First-principles data

tetragonal Ag4AlSb2Sn [P-4m2] by PBEsol → energy of formation 0.09 eV/atom
tetragonal CuPdTi4 [P4/mmm] by PET-OMat-S (machine-learned potential) → energy of formation -0.28 eV/atom